low-density amorphous structure of InGaZnO4 at 5.24 grams per cubic centimetre, O atom (bonded to 2 In and 2 Zn; 3.38 Å from the defect) at interstitial H (charge -1; as H on metal; nearest metals Zn at 1.7 Å, Zn at 1.8 Å, Ga at 3.3 Å, In at 3.5 Å and In at 3.6 Å)
functional: HSE06 on r2SCAN geometries
remark: such values missed their lab check; a learned potential made the glass; usually not the lowest form at this charge; includes a lasting rearrangement of the glass
NQCC C_Q for ¹⁷O: 4.42 MHz

alpha-cristobalite SiO2 (101) surface, single silanol coverage 4.9 /nm², reaction O-SiH3* + N2O → O-SiH2(OH)* + N2 (oxidant's insertion; following O-H* + SiH3(NiPr2) → O-SiH3* + HNiPr2; the grafted Si is bonded to one O of the surface), 1.63 nm² cell
functional: r2SCAN+rVV10
change in activation energy on including ZPE, with the adsorbed state as the initial state: -0.12 eV
ΔZPE of the transition state relative to the separated reactants: -0.10 eV
zero-point energy correction to the adsorption energy before reaction: 0.02 eV
ZPE correction to the reaction energy, separated reactants → separated products: 0.03 eV

bare ruthenium(0001), reaction MeSH → SMe* + H* (by S-H scission; MeSH = methanethiol), 1.01 nm² cell
functional: r2SCAN+rVV10
remark: not checked against measurements
ΔE_rxn (separated reactants → adsorbed products): -3.22 eV